Simulation summary

Si (P63/mmc), hexagonal-diamond structure, in tension along [2-1-10], other stresses relaxed | r2SCAN | ΔV/V_0 at 1% tensile strain: 0.6 % | ΔV/V_0 at 2.5% tensile strain: 1.6 % | ΔV/V_0 at 5% tensile strain: 3.1 % | ΔV/V_0 at 7.5% tensile strain: 4.6 % | ΔV/V_0 at 10% tensile strain: 5.8 % | ΔV/V_0 at 12.5% tensile strain: 6.7 %